Simulation summary

- H-covered Si(001)-2×1, strained by −3.0% in its plane, reaction Ge (second layer) + Si (top layer) → Ge (top layer) + Si (second layer) (direct exchange between the top two layers; the two bonded atoms swap places directly, with no adatom or vacancy to help), A = 2.22 nm² per surface cell: transition-state theory on r2SCAN+rVV10 (remark: not checked against measurements) common logarithm of the reaction rate constant over the barrier (s⁻¹) at T = 400 °C -10.8, common logarithm of the reaction rate constant over the barrier (s⁻¹) at T = 600 °C -5.0, common logarithm of the reaction rate constant over the barrier (s⁻¹) at T = 800 °C -1.4, common logarithm of the reaction rate constant over the barrier (s⁻¹) at T = 1000 °C 1.1
- H-terminated Si(001)-(2×1) apart from the reaction site, with one subsurface C atom directly below the reaction site, reaction SiHCl3(g) → SiHCl2* + Cl* (dissociative adsorption) at the two atoms of one dimer (bare Si and bare Si), A = 2.36 nm² per surface cell: transition-state theory on HSE06-D3(BJ)//r2SCAN+rVV10 (remark: r2SCAN+rVV10 missed its lab check on barriers) log10 of the rate constant in s⁻¹ from the adsorbed state at 800 °C 11.4, log10 of the rate constant in s⁻¹ from the adsorbed state at 1000 °C 11.5
- otherwise clean Si(001)-2×1, strained by −3.0% in its plane, reaction SiH2Cl* → SiH2* + Cl* (decomposition of an adsorbed fragment; the group's Cl moves to a surface Si atom that is three or more bonds from its site, and its Si atom bonds to a surface Si atom that is two bonds from its site) at the two atoms of one dimer (Si-SiH2Cl and Si-Cl), 2.22 nm² cell: transition-state theory on RPBE//r2SCAN+rVV10 (remark: r2SCAN+rVV10 missed its lab check on barriers; a state with two lone dangling bonds may have a lower, spin-polarized form) common logarithm of the reaction rate constant over the barrier (s⁻¹) at T = 400 °C 6.5, common logarithm of the reaction rate constant over the barrier (s⁻¹) at T = 600 °C 7.7, common logarithm of the reaction rate constant over the barrier (s⁻¹) at T = 800 °C 8.4, common logarithm of the reaction rate constant over the barrier (s⁻¹) at T = 1000 °C 8.9
- hydroxylated MgO(111) at a bridging OH density of 13.1 nm⁻², reaction O-H* + HfCl4 → O-HfCl3* + HCl (first ligand exchange), A = 0.91 nm² per surface cell: transition-state theory on rev-vdW-DF2//r2SCAN+rVV10 (remark: r2SCAN+rVV10 missed its lab check on barriers) log10 of the rate constant in s⁻¹ from the adsorbed state at 100 °C 8.9, log10 of the rate constant in s⁻¹ from the adsorbed state at 200 °C 9.8, log10 of the rate constant in s⁻¹ from the adsorbed state at 300 °C 10.4, log10 of the rate constant in s⁻¹ from the adsorbed state at 400 °C 10.8
- low-cristobalite SiO2(101) with 4.9 single silanol groups per square nanometre, reaction O-HfCl3* + iPrOH → O-HfCl2(OiPr)* + HCl (co-reactant's ligand exchange; following O-H* + HfCl4 → O-HfCl3* + HCl; the grafted Hf is bonded to one O and one OH of the surface), A = 1.63 nm² per surface cell: transition-state theory on r2SCAN+rVV10 (remark: this method missed its lab check on barriers; the products lie above the transition state) log10 of the rate constant in s⁻¹ from the adsorbed state at 400 °C 6.6
- hydroxylated α-Al2O3(0001), with 15.3 bridging OH per nm², reaction O-H* + (O)2MoCl3* → (O)3MoCl2* + HCl (later ligand exchange; following O-H* + MoCl5 → O-MoCl4* + HCl and then O-H* + O-MoCl4* → (O)2MoCl3* + HCl; the grafted Mo is bonded to two O and one OH of the surface), 1.37 nm² cell: transition-state theory on RPBE//r2SCAN+rVV10 (remark: r2SCAN+rVV10 missed its lab check on barriers; a higher saddle may lie on the way; the products lie above the transition state) log10 of the rate coefficient in s⁻¹ for the barrier crossing out of an intermediate at 100 °C 6.0, log10 of the rate coefficient in s⁻¹ for the barrier crossing out of an intermediate at 200 °C 7.6, log10 of the rate coefficient in s⁻¹ for the barrier crossing out of an intermediate at 300 °C 8.6, log10 of the rate coefficient in s⁻¹ for the barrier crossing out of an intermediate at 400 °C 9.4
- β-Si3N4(0001) with 6.0 NH2 and 6.0 NH per nm², reaction N-H* + AlEt3 → N-AlEt2* + C2H6 (first ligand exchange), 1.50 nm² cell: transition-state theory on ωB97M-V//r2SCAN+rVV10 (remark: r2SCAN+rVV10 missed its lab check on barriers) log10 of the rate constant in s⁻¹ from the adsorbed state at 100 °C -4.1, log10 of the rate constant in s⁻¹ from the adsorbed state at 200 °C -0.6, log10 of the rate constant in s⁻¹ from the adsorbed state at 300 °C 1.7, log10 of the rate constant in s⁻¹ from the adsorbed state at 400 °C 3.3
- clean GaN(0001)-(2×2) with Ga adatoms, reaction PH3(g) → PH2* + H* (dissociative adsorption; PH2 goes to the Ga rest atom and H to the Ga adatom) at an adatom and the nearest rest atom (bare Ga and bare Ga), A = 1.05 nm² per surface cell: transition-state theory on HSE06-D3(BJ)//r2SCAN+rVV10 (remark: r2SCAN+rVV10 missed its lab check on barriers) log10 of the rate constant in s⁻¹ from the adsorbed state at 700 °C 9.5, log10 of the rate constant in s⁻¹ from the adsorbed state at 900 °C 10.1, log10 of the rate constant in s⁻¹ from the adsorbed state at 1100 °C 10.5
- amorphous HfO2 with 6.7 OH per nm², reaction O-H* + MoO2Cl2 → O-MoO2Cl* + HCl (first ligand exchange), 1.19 nm² cell: transition-state theory on HSE06-D3(BJ)//r2SCAN+rVV10 (remark: r2SCAN+rVV10 missed its lab check on barriers; one patch of a glass that a learned potential made; the products lie above the transition state; the saddle may be that of another motion) log10 of the rate constant in s⁻¹ from the adsorbed state at 100 °C 5.1, log10 of the rate constant in s⁻¹ from the adsorbed state at 200 °C 7.3, log10 of the rate constant in s⁻¹ from the adsorbed state at 300 °C 8.7, log10 of the rate constant in s⁻¹ from the adsorbed state at 400 °C 9.6